1. 2H-MoS₂, As_{S} center, (0001)-oriented, in-plane biaxial strain of +1.5%, 1 of 16 sites doped: PET-OMat-S (machine-learned potential) (remark: doubtful: it includes the strain energy of another functional's geometry) ΔE_sub 1.7 eV
2. ordered Ga₀.₂₅In₀.₇₅N [No. 215], Cd_{Ga} center, 1 out of 4: PBEsol+D3 (remark: doubtful: it includes the strain energy of another functional's geometry) ΔE_sub 2.8 eV
3. VMo₃Te₈ [No. 6], P_{Te} center (site 4 of 8), 1 out of 16: PET-OMAD-S (machine-learned potential) (remark: doubtful: it includes the strain energy of another functional's geometry) ΔE_sub 0.3 eV
4. vacancy-ordered double perovskite Rb₂TeBr₆ [#225], K incorporated on the Rb sublattice, site fraction 1/8: r²SCAN ΔE_sub 0.2 eV
5. In₃GaP₃As [No. 8], Zn_{In} center (site 2 of 3), 1 out of 12: GGA-PBEsol ΔE_sub 0.5 eV
6. In₅AlP₄As₂ [No. 8], N_{P} center (site 2 of 3), 1 out of 12: PET-OMat-S (machine-learned potential) ΔE_sub 0.9 eV
7. C49 TiSi₂, Ta_{Ti} center, 1 out of 10: GGA-PBE (remark: doubtful: it includes the strain energy of another functional's geometry) ΔE_sub 0.7 eV
8. CoNi₃Si₈ [No. 47], Sn_{Si} center (next to 1 Co and 3 Ni), 1 out of 16: r²SCAN (remark: doubtful: it includes the strain energy of another functional's geometry) ΔE_sub 1.6 eV